According to r²SCAN, NbFeAs in F$\bar{4}$3m, No. 216 has a calculated lowest direct bandgap of 1.52 eV.
At the HSE06 level, KTmS$_2$ in R$\bar{3}$m, No. 166 (remark: 4f levels left out) shows a calculated lowest direct bandgap of 4.18 eV.
According to HSE06, La$_2$CuInSe$_4$ in Cmcm, No. 63 has a calculated lowest direct bandgap of 1.55 eV and a calculated E$_g$^SOC of 1.35 eV.
At the r2SCAN+rVV10 level, calcium astatide in P$\bar{3}$m1, No. 164 shows a calculated lowest direct bandgap of 3.57 eV, a calculated E$_g$^SOC of 2.63 eV and a calculated E$_g$^dir (with SOC) of 2.69 eV.
According to HSE06, LiSeH in Ama2, No. 40 has a calculated lowest direct bandgap of 3.77 eV and a calculated E$_g$^SOC of 3.75 eV.
According to HSE06, Sr2PtSbO6 in C2/m has a calculated lowest direct bandgap of 1.93 eV.
According to HSE06, Ra$_2$AcRuO$_6$ in R$\bar{3}$, No. 148 has a calculated lowest direct bandgap of 2.60 eV.
At the HSE06 level, chromium(II) phosphate in P2$_1$/c, No. 14 shows a calculated lowest direct bandgap of 4.02 eV.
According to HSE06, PbTiTeO$_6$ in P$\bar{3}$1c, No. 163 has a calculated lowest direct bandgap of 2.65 eV, a calculated E$_g$^SOC of 2.61 eV and a calculated E$_g$^dir (with SOC) of 2.61 eV.
According to HSE06, alpha-aluminum fluoride in R$\bar{3}$c, No. 167 has a calculated lowest direct bandgap of 10.52 eV and a calculated E$_g$^SOC of 10.51 eV. Measurements on AlF3 (R-3c) find a band gap of 11.0 eV (approximate value).
At the HSE06 level, Na$_2$SrP$_2$S$_6$·8H$_2$O in C2/c, No. 15 shows a calculated lowest direct bandgap of 4.52 eV and a calculated E$_g$^SOC of 4.52 eV.
At the r2SCAN+U+rVV10 level, LiFe$_2$I$_2$Br$_6$ in P$\bar{1}$, No. 2 shows a calculated lowest direct bandgap of 0.91 eV and a calculated E$_g$^SOC of 0.50 eV.
According to HSE06, HgCdSe$_2$ in I$\bar{4}$2d, No. 122 has a calculated lowest direct bandgap of 0.67 eV, a calculated E$_g$^SOC of 0.54 eV and a calculated E$_g$^dir (with SOC) of 0.54 eV.
At the HSE06 level, UZr$_2$S$_6$ in P$\bar{3}$1m, No. 162 shows a calculated lowest direct bandgap of 1.74 eV.
According to HSE06, RbNaSrCl4 in P21/m has a calculated lowest direct bandgap of 6.04 eV and a calculated E$_g$^SOC of 6.04 eV.
According to HSE06, PtTeIBr in P2$_1$/m, No. 11 has a calculated lowest direct bandgap of 1.10 eV, a calculated E$_g$^SOC of 0.29 eV and a calculated E$_g$^dir (with SOC) of 1.05 eV.